Calculated properties

With DFT (LDA), we obtain for Mg2La2Sb2As [I4/mmm] an average DOS within approximately ±0.2 eV of the Fermi level of 0.374 states/eV per atom.

Calculations on orthorhombic NiGe [Pnma] (-1% uniaxial strain along [001]) with PET-OMAD-S (machine-learned potential) yield a strain energy per atom of 0.458 meV atom⁻¹ and a uniaxial stress (tension positive) of -1.097 GPa.

Calculations on Zr2PtNiSi2 [R3m] with DFT-PBEsol yield a second-order elastic constant C33 of 273.7 GPa, a second-order elastic constant C44 of 75.69 GPa, an isotropic Poisson ratio (VRH) of 0.299, a longitudinal sound velocity v_l (polycrystalline) of 5.776 km/s, a transverse elastic wave velocity in the polycrystal of 3.094 km/s and a θ_D from elastic constants of 397.7 K.

With vdW-DF2, we obtain for Ga7N5P2 [I-4m2] an average DOS within approximately ±0.4 eV of the Fermi level of 0.073 states/eV per atom.

With MACE-MPA-0 (machine-learned potential), we obtain for GdNi2Al5 [Immm] a heat of formation of -0.58 eV/atom.

With DFT-HSE06, we obtain for BaNb5O8 [P4/m] (remark: doubtful: it includes the strain energy of another functional's geometry) a heat of formation of -2.58 eV/atom.

With DFT-HSE06, we obtain for Fe3Co2Ni [C2/m] (pressurized to 9 GPa) a total magnetic moment per atom of 2.18 μB per atom.

With DFT-r2SCAN, we obtain for C6H22Br4N2Sn [P-1] an electron effective mass m* of 0.97 mₑ.

With r2SCAN+D3(BJ)-ATM+SOC, we obtain for LaAu4Zn3 [P4/mmm] (remark: doubtful: it includes the strain energy of another functional's geometry) a heat of formation of -0.41 eV/atom.

With MACE-MPA-0 (machine-learned potential), we obtain for B2PAs [R3m] (+2.4% biaxial strain parallel to (10-10)) a strain energy per atom of 14.71 meV atom⁻¹ and a mean in-plane stress σ_∥ (positive = tensile) of 7.375 GPa.

With PET-OMAD-S (machine-learned potential), we obtain for Ga2Al2BSb5 [R3m] (remark: without LO-TO splitting) a highest-frequency Γ mode without LO–TO splitting of 541 1/cm.

Calculations on Sr2SnTe3 [P-3m1] with DFT (LDA) yield a theoretical band gap of 1.24 eV.

Calculations on Nb8Al [I4/mmm] with rMS-RPBEl yield an average DOS within approximately ±0.2 eV of the Fermi level of 1.051 states/eV per atom.

Calculations on Ba2Au4Zn3Ga [P-4m2] (+4.5% biaxial strain parallel to (001)) with DFT (LDA) yield an average DOS within approximately ±0.2 eV of the Fermi level of 0.368 states/eV per atom.

Calculations on Fe3Ir2Ni5 [P3m1] (uniaxially strained by +3% along [0001], zero transverse strain) with DFT-r2SCAN yield an average DOS within approximately ±0.2 eV of the Fermi level of 1.081 states/eV per atom, a spin polarisation near the Fermi level of -52.60 % and a highest spin moment of any atom of 2.903 μB.

Calculations on TaTiW4 [C2/m] (-0.8% strain applied along the [010] axis) with EAM (force field) yield a strain energy per atom of 0.905 meV atom⁻¹ and a uniaxial stress (tension positive) of -2.213 GPa.